First-principles data

Pt₄V₂O₉ (C2/c)
functional: r2SCAN+U
maximum atomic magnetic moment μ_max: 0.73 μ_B
magnetization: 0.00 T
energy gain of the FM state over the most stable alternative spin configuration: -3 meV per magnetic atom

MgTi₂O₄ (I4₁/a)
functional: r2SCAN+U
maximum atomic magnetic moment μ_max: 0.69 μ_B
magnetization: 0.00 T
energy gain of the FM state over the most stable alternative spin configuration: -8 meV per magnetic atom